Calculated properties

Calculations on orthorhombic TiWB2 [Amm2, orthorhombic] (elements: Ti and W) with DFT-r2SCAN yield a minimum Ti/W site-exchange energy of 0.37 eV.